DFT results

transition-state theory on r²SCAN+rVV10 gives HfCl4 adsorbed on a full inhibitor layer of acetic acid (bound by AcOH + OH* → C2H3O2* + H2O; 3.4 per nm²), less one molecule per cell, on amorphous SiO2 with 4.1 OH per nm² (1.45 nm² cell, gas at 10 Pa) (remark: not checked against measurements; one patch of a glass that a learned potential made; the slab has a lower form; with estimated vibrations) a base-10 logarithm of the equilibrium fractional coverage of the intact adsorbate at 250 °C, without reactions of -1.4. HSE06 on r²SCAN geometries predicts that an In atom (bonded to 5 O; 3.35 Å from the defect) at an O vacancy holding one H (charge +1; as H on metal; the missing O was bonded to 2 In and 2 Zn; nearest metals In at 1.9 Å, In at 2.4 Å, Zn at 2.8 Å, Zn at 2.8 Å and Zn at 3.0 Å) in amorphous InGaZnO4 (cooled at 270 K/ps) (remark: such values missed their lab check, which had only other elements; a learned potential made the glass) has an indium-115 quadrupolar coupling C_Q of -269 MHz.